DFT results

| Crystal | System | Theory | Remark | Mo 3d5/2 core-level binding energy relative to E_F (calibrated against one experimental peak) [eV] | E_B(Mo 3d5/2) − E_B(substrate Mo 3d5/2) [eV] |
|---|---|---|---|---|---|
| clean Mo(110) | surface Mo atom (bonded to H and 10 Mo, and to Si of the adsorbate; level with the adsorbate-free surface's top heavy atom; one of 2 alike) beside intact adsorbed SiH3(NEt2), adsorbed at an areal density of 0.89/nm² | RPBE ΔSCF on r2SCAN+rVV10 geometries | its lab check passed, but had no case like this; at best metastable, as a reacted form is lower | 227.64 | -0.26 |